Calculated properties

r2SCAN run on Ir (iridium) (Fm3̄m), vacancy-trapped oxygen, O at a site neighboring 3 Ir finished: shortest O-Ir distance = 2.00 Å, distance of O from the nearest ideal Ir site (a vacated one) = 1.11 Å